Formula & Case & Theory & Remark & Result \\
\hline
loss of one O atom from adsorbed WOCl to the surface, forming WCl* and O*, on Si-terminated WSi$_2$(112) in the tetragonal phase & - & harmonic transition-state theory on RPBE//rev-vdW-DF2 & the surface itself rearranges; a much lower path may exist & common logarithm of the rate constant of the back reaction in s⁻¹ per site, at 300 °C and unit coverages 1.2 \\
elementary step Co(CH$_3$C(O)CHC(CH$_2$)O)* ⟶ Co* + CH$_3$C(O)CHC(CH$_2$)O* on Al/Co-terminated CoAl(110) & - & harmonic transition-state theory on rev-vdW-DF2 & this method missed its lab check on barriers; the program warned about an electronic state; the saddle has no imaginary mode on a rigid slab & common logarithm of the rate constant of the back reaction in s⁻¹ per site, at 300 °C and unit coverages 8.5 \\
the reaction SiCl4* → SiCl3* + Cl* on Mo(111) & - & harmonic transition-state theory on RPBE//rev-vdW-DF2 & it probably has a faster way to split; no saddle, as the path falls straight to the products; a reactant or product has no intact minimum; further bonds break past the saddle & common logarithm of the rate constant of the back reaction in s⁻¹ per site, at 300 °C and unit coverages 1.1 \\
transfer of one bromine atom from adsorbed Mo(NH)Br to the Mo/N-terminated β-Mo$_2$N(001) surface to leave adsorbed Mo(NH) & - & harmonic transition-state theory on RPBE//rev-vdW-DF2 & the program warned about an electronic state; the saddle has no imaginary mode on a rigid slab & common logarithm of the rate constant of the back reaction in s⁻¹ per site, at 300 °C and unit coverages 11.8 \\
decomposition of surface-bound CH$_3$CH(CH$_3$)C(CH$_3$)CH$_3$ to surface-bound CH$_3$C(CH$_3$)C(CH$_3$)CH$_3$ and hydrogen adatom on Ru(10$\bar{1}$1) & - & harmonic transition-state theory on rev-vdW-DF2 & this method missed its lab check on barriers & common logarithm of the rate constant of the back reaction in s⁻¹ per site, at 300 °C and unit coverages 6.6 \\
MoO$_2$Br$_2$* + SiCl$_3$* → MoO$_2$Br* + SiBrCl$_3$* on tetragonal MoSi$_2$(112) (Si termination) & - & harmonic transition-state theory on optB88-vdW//rev-vdW-DF2 & the same calculation in rev-vdW-DF2 missed its lab check on barriers; the surface itself rearranges; further bonds break past the saddle & common logarithm of the rate constant of the back reaction in s⁻¹ per site, at 300 °C and unit coverages 10.1 \\
the reaction SiHI2* → SiI2* + H* on Ni/Si-terminated NiSi(010) (axes b < a < c) & - & harmonic transition-state theory on optB88-vdW//rev-vdW-DF2 & the same calculation in rev-vdW-DF2 missed its lab check on barriers; the barrier may be far too high, as the path may not begin at the reactant's lowest pose & common logarithm of the rate constant of the back reaction in s⁻¹ per site, at 300 °C and unit coverages 3.7 \\
reaction Ti(N(CH3)2)4* → Ti(CH3NCH2)(N(CH3)2)3* + H* on Si-terminated C54-TiSi2(111) & - & harmonic transition-state theory on RPBE//rev-vdW-DF2 & the barrier may be too low, as DFT didn't follow the whole path & common logarithm of the rate constant of the back reaction in s⁻¹ per site, at 300 °C and unit coverages 4.7; log10 γ at 300 °C, γ = reaction probability per gas-surface collision -25.6 \\
the reaction ScCp3* → Sc(cyclo[CCHCHCHCH])Cp2* + H* on Al/Sc-terminated Al3Sc(111) & - & harmonic transition-state theory on r²SCAN+rVV10//rev-vdW-DF2 & the same calculation in rev-vdW-DF2 missed its lab check on barriers; the surface itself rearranges; a lower path, on which other bonds change too, may exist & common logarithm of the rate constant of the back reaction in s⁻¹ per site, at 300 °C and unit coverages -3.9 \\
the reaction Ni(tmeda)Cl2* + AlCl3* → Ni(tmeda)Cl* + AlCl4* on Al/Ni-terminated NiAl(110) & tmeda: tetramethylethylenediamine & harmonic transition-state theory on optB88-vdW//rev-vdW-DF2 & the same calculation in rev-vdW-DF2 missed its lab check on barriers; the path may rise further; only an estimate, as no saddle converged; further bonds break past the saddle & common logarithm of the rate constant of the back reaction in s⁻¹ per site, at 300 °C and unit coverages 3.9 \\
surface reaction TiF$_4$* + AlH$_3$* → AlH$_3$F* + TiF$_3$* on the Al-terminated γ-TiAl(110) surface & - & harmonic transition-state theory on optB88-vdW//rev-vdW-DF2 & the same calculation in rev-vdW-DF2 missed its lab check on barriers; a bond is so stretched that an adsorbate may be little more than its pieces & common logarithm of the rate constant of the back reaction in s⁻¹ per site, at 300 °C and unit coverages 8.6 \\
Si$_3$H$_8$* + I* -> SiH$_3$SiH$_2$SiH$_2$* + HI* step on the Si-terminated Mo$_3$Si(110) slab & - & harmonic transition-state theory on RPBE//rev-vdW-DF2 & an adsorbate has partly split & common logarithm of the rate constant of the back reaction in s⁻¹ per site, at 300 °C and unit coverages 8.3 \\